Computed values

Task: estimate the r2SCAN ΔSCF on r2SCAN+rVV10 geometries result for a surface Ru atom (bonded to 9 Ru, and to Br of the adsorbate; 1.2 Å below the adsorbate-free surface's top heavy atom; one of 2 alike) beside intact adsorbed HfBr4 on Ru(0001), with a quarter layer of O in hcp hollows (2×2) (coverage 0.99 per nm²) (remark: its lab check passed, but had no case like this; partly dissociated, with a bond stretched by over 18%; a bond of the surface opens).
Answer: binding energy Eb of the ruthenium 3d5/2 level with respect to the Fermi energy after calibration to one experimental line 279.56 eV, binding energy offset of the ruthenium 3d5/2 photoemission peak from the substrate's own peak -0.43 eV, initial-state part of BE(Ru 3d5/2) − BE(substrate Ru 3d5/2) -0.38 eV and Ru 3d5/2 XPS shift due to final-state effects, measured from the substrate's own peak -0.05 eV